DFT results

At the TASK level, a monoclinic PbK₂SeTe(010) slab (No. 11) (film thickness 9.0 Å) shows an ionisation energy of 3.74 eV.

According to r²SCAN, a monoclinic BeMgSe₂(010) slab (No. 8) (film thickness 3.8 Å) has an ionisation energy of 6.54 eV.

At the HSE06 level, a monoclinic CuRbO₂(100) slab (No. 15) (film thickness 9.6 Å) shows an ionisation energy of 6.27 eV.

According to TASK, an orthorhombic CaSr₂P₄(010) slab (No. 43) (film thickness 4.3 Å) has an ionisation energy of 2.90 eV.

At the r2SCAN+D4 level, an orthorhombic In₂SeS(110) slab (No. 31) (film thickness 7.6 Å) shows an ionisation energy of 5.78 eV.

At the HSE06 level, a thin film exposing the (110) face of ZnHgS₂ (approximately 8 Å thick, indexed in the ordered unit cell, with Te on the outermost S sites) shows an ionisation energy of 5.89 eV.

At the r²SCAN level, a monoclinic Nb₂Ca₂O₇(110) slab (No. 12) (film thickness 16.4 Å) shows an ionisation energy of 6.93 eV.

At the vdW-DF-C09 level, an ilmenite SnZnO₃(101̄1) slab (film thickness 4.4 Å) shows an ionisation energy of 6.69 eV.

According to BEEF-vdW, an orthorhombic Zn₄CdSeTe₄(100) slab (No. 44) (film thickness 8.6 Å) has an ionisation energy of 5.57 eV.

At the SCAN+rVV10 level, a tetragonal MgLiCsS₂(100) slab (No. 119) (film thickness 4.2 Å) shows an ionisation energy of 4.78 eV.

At the PBEsol level, the (110) surface of frankdicksonite (BaF₂) (film thickness 10.9 Å) shows an ionisation energy of 6.41 eV.

According to PBEsol, the (010) surface of BaCaSi (Pnma) (10.0 Å film) has an ionisation energy of 2.67 eV.

According to HSE06, a sheet of γ-PdCl2 (P21/c) (4 layers) has an ionisation energy of 7.59 eV.

According to HISS, the (100) surface of Ag2GeSSe2 (Cmc21) (18.2 Å film) (remark: doubtful: this k-mesh is coarse for a metal) has an ionisation energy of 6.26 eV.

At the r²SCAN level, a monoclinic Hg₅S₃Se₂(100) slab (No. 5) (film thickness 9.5 Å) shows an ionisation energy of 5.90 eV.

According to r²SCAN, a monoclinic ZnHgBe₂Se₄(010) slab (No. 8) (film thickness 5.8 Å) has an ionisation energy of 6.01 eV.